O(2×1)/Mo(110) with threefold-hollow adsorption at θ_O = 0.5, surface Mo atom (bonded to O and 10 Mo, and to C of the adsorbate; 1.0 Å below the adsorbate-free surface's top heavy atom) beside reacted InMe3 (split into CH3In (on Mo) and 2 × CH3 (on Mo)), coverage 0.89 per nm²; PBEsol ΔSCF on r²SCAN+rVV10 geometries (remark: its lab check passed, but had no case like this; other products may be lower); Mo 3d5/2 core-level binding energy relative to EF (calibrated against one experimental peak): 228.09 eV; binding energy offset of the molybdenum 3d5/2 photoemission peak from the substrate's own peak: 0.20 eV